## monoclinic AlIn₄GaSe₆ [Cm]
r2SCAN+D3(BJ) results
directionally averaged hole effective mass (harmonic mean): 0.291 mₑ
energy of mixing ΔE_mix (reference states: In₅GaSe₆ and Al₅GaSe₆, both in space group Cm): -0.921 meV/atom

## orthorhombic RbKCdSn [Amm2]
r2SCAN meta-GGA results
remark: doubtful: the gap is so narrow that the bands may be inverted
directionally averaged hole effective mass (harmonic mean): 0.784 mₑ